Simulation summary

Ge3Si3N8 (C2), +1.6% biaxial strain in the (001) plane; SevenNet-0 (machine-learned potential); energy relative to the unstrained cell 7.459 meV/atom; mean in-plane stress, positive in tension 6.879 GPa